Simulation summary

Within transition-state theory on r2SCAN+rVV10, the etch step (*Si)2SiF2 + HF(g) + NH3(g) → (*Si)SiF3 + *SiH + NH3(g) (HF breaking the Si-Si back bond, with NH3 as the proton's relay; once the site has reacted with 1 HF) on Si(100)(2×1)-H, one H atop each dimer atom (1.18 nm² cell) (remark: this method missed its lab check on barriers) is found to have a log10 of the rate constant of crossing the barrier in s⁻¹ (from the adsorbed state, 25 °C) of 3.8, a log10 of the rate constant of crossing the barrier in s⁻¹ (from the adsorbed state, 250 °C) of 7.2 and a log10 of the rate constant of crossing the barrier in s⁻¹ (from the adsorbed state, 600 °C) of 9.0.
the dissociation of TiCl* into Ti* and Cl* on Si-terminated C49 TiSi2(021) (lattice parameters a < c < b) was studied in r2SCAN+rVV10//rev-vdW-DF2 (remark: this method puts whole depositions too far uphill), where its reaction energy (each species adsorbed separately) equals 0.66 eV.
Within ωB97M-V//ωB97X-D3(BJ), gaseous In(SiMe3)Cl (name: chloro(trimethylsilyl)indium) (remark: not checked against measurements) is found to have an adiabatic electron affinity of 1.93 eV.
Within HSE06//r2SCAN+rVV10, β-Si3N4(0001) with 6.0 OH and 6.0 NH per nm², after replacing 4.0 OH per nm² by Cl (1.50 nm² cell) (remark: the starting surface has a lower form) is found to have a shift of the vacuum level from the unmodified surface (against the potential deep in the slab) of -0.16 eV.
N(i) in alpha-quartz O2Si (net spin 1 μB at charge 0 and 0 μB at charge -1) was studied in DD-r2SCAN, where its transition level above valence band (0/-1) equals 6.79 eV and its transition level below conduction band (0/-1) equals 3.79 eV.
a freestanding (001)-oriented HfO2 thin film 6 cation layers thick, cut from the ferroelectric orthorhombic Pca2_1 phase (polar axis c, 1×2 cell, with 3 × (OH⁻ added on the positive face and H⁺ added on the negative face) per 52 Å² cell) was studied in PBEsol on r2SCAN+rVV10 geometries (remark: not checked against measurements; includes the effect of the field from its faces' net charge), where its excess energy per surface area (mean of both faces, relative to the crystal and free H2O at 0 K) equals 0.792 J/m² and its energy relative to the bulk monoclinic (P21/c) phase and free H2O at 0 K equals 275.9 meV per cation.
Within TASK, V_Si near the interface of Si0.75Ge0.25 grown pseudomorphically on Si(001) (2.1 Å into the Si0.75Ge0.25 from interface 1, at a site bonded to 4 Si) (remark: one site in one model; one charge is only metastable; a nearby site is lower; a lower state of another sort isn't counted; the same calculation in HSE06 missed its lab check) is found to have a transition level above valence band of Si0.75Ge0.25 (+2/+1) of -0.35 eV and a transition level above valence band of Si0.75Ge0.25 (+1/0) of -0.34 eV.
Within r²SCAN, a free-standing 0.84 nm thick (10-10) film of MoP in P-6m2 (6 atomic layers, unlike faces with the top one P-terminated, with 9.7 H atoms/nm² adsorbed in an ordered layer on the top face) (remark: not checked against measurements) is found to have an adsorption energy per H atom (against ½ H2, negative if bound, without zero-point energy) of -0.34 eV.
Within r²SCAN, diffusion of interstitial Zn in Cu2O in Pn-3m (path: the lowest for long-range travel, charge 0) (remark: a rival form or path lies close; not checked against measurements) is found to have a migration volume (positive if pressure raises the barrier) of 4.3 Å³, a slope of the migration barrier with tensile biaxial strain in the (001) plane (minimum over orientations) of -17 meV/%, a slope of the migration barrier with tensile biaxial strain in the (001) plane (maximum over orientations) of 8 meV/%, a slope of the migration barrier with tensile strain under uniaxial stress along [110] (minimum over orientations) of -60 meV/% and a slope of the migration barrier with tensile strain under uniaxial stress along [110] (maximum over orientations) of 53 meV/%.
Within ωB97M-V//ωB97X-D3(BJ), the electron-induced heterolytic cleavage CH2(SiCl3)2 → SiCl3CH2SiCl2⁺ + Cl⁻ with isomerization of the cation in the gas phase (parent molecule: bis(trichlorosilyl)methane) (remark: not checked against measurements) is found to have a thermochemical threshold energy at 0 K of 7.84 eV.
Within HSE06 ΔSCF on r2SCAN geometries, the v(Si)–H(i) center in zircon-type HfO4Si (charge -3, atom: Hf with 8 O at 2.01 to 2.59 Å, 2.7 Å from the defect) (remark: such values missed their lab check, which had only other elements; the frozen core may make Hf's shifts 10 to 20% too large) is found to have a core-level Hf 4f binding-energy shift (relative to the perfect crystal) of -1.73 eV.
nitrogen in place of oxygen in a stack of (010)-oriented monoclinic HfO2 between (110)-oriented molybdenum electrodes with 5.6 additional oxygen atoms per square nanometer (7.3 Å from the electrode's outer plane at interface 1, in the monoclinic HfO2, at a site bonded to 3 Hf, 9.4×10¹³ per cm²) was studied in HSE06 (remark: one site in one model; not checked against measurements), where its formation energy at the electrode's Fermi level (against N2 molecules and O2 molecules) equals 3.78 eV.